Calculated properties

Q: What does ωB97M-V/SMD//B3LYP-D4 give for the first intermediate in the aqueous cleavage of the Nb-N bond of NbO(OH)2-NHNbO(OH)2 (a cluster model of the oxidised surface of a nitride of Nb) by H3PO4 (3 further explicit waters, etchant at 1 mol/L, a path on which the metal first binds the new group; at this point: with the bond whole and a new group other than water on the metal)?
A: The bond order (Wiberg) of the Nb–N linkage to the departing fragment is 0.48.